Mg5VO6 (space group C2/m) | r²SCAN+U and HSE06 | static k value: 9.5